DFT results

compound & symmetry & case & functional & E$_{vac}$ − E$_{F}$ [eV] \\
\hline
Mg$_{4}$La$_{2}$PtAg & Amm2, orthorhombic & (0 1 0) facet, 11.0 Å thick & HISS & 3.2 \\